First-principles data

According to DFT-r2SCAN, LaIrZn in P-62m has a formation energy per atom of -0.7 eV atom⁻¹.
According to DFT-HSE06, Y3N2Br3 in C2/m has a formation energy per atom of -1.9 eV atom⁻¹.